Formula  Space group  System  Method  Result
CdH2O2  P-3m1  +4.5% uniaxial strain along [11-20]  r²SCAN+rVV10  electron effective mass 0.33 m_e
platinum disulfide  -  atomically thin sheet, under an in-plane biaxial strain of +4.8%  HSE06@PBE  calculated smallest direct gap 2.080 eV
Sr3NiSi2O8  C2/c  -  PBE+U  lattice constant a 9.530 Å; lattice constant b 5.499 Å; lattice constant c 14.03 Å; β of the conventional cell 90.70 °
hafnium zirconium titanium oxide (HfZr2TiO8)  P-42m  +1.5% strain along [001], no Poisson relaxation  PBEsol  mean distance to the nearest neighbour 2.000 Å; shortest distance from Zr to its first shell of neighbours 2.095 Å; longest distance from Zr to its first shell of neighbours 2.342 Å
potassium platinum carbide (K2PtC2)  P-3m1  -  PBEsol  volume 23.4 Å³/atom
ScPt3 intermetallic  Pm-3m  using the GdPt3 cell parameters  PBEsol  density of states within about 0.2 eV of the Fermi level 0.773 states/eV per atom; mean Fermi velocity 3.616 10⁵ m/s; shear modulus (Hill average) 72.15 GPa; Young's modulus (Hill average) 183.8 GPa; elastic constant C11 211.0 GPa; elastic constant C12 97.36 GPa
Sc4CN3  Pm-3m  -  PBE  density of states within about 0.2 eV of the Fermi level 0.236 states/eV per atom
L12 NbZn3  -  -  MACE-MPA-0 (machine-learned potential)  bulk modulus 168 GPa